DFT results

the reaction CHCOH* → CCOH* + H* on Ru(10-15) by r2SCAN+rVV10//rev-vdW-DF2 (remark: the same calculation in rev-vdW-DF2 missed its lab check) => activation barrier from the adsorbed reactant 0.19 eV, energy of the transition state relative to the gas-phase reactant -3.98 eV